Computed values

When the (001) surface plane of tetragonal Ir2Nb (I41/amd, No. 141) (d_slab = 12.0 Å) is calculated with DFT (LDA), the electron work function is 5.2 eV.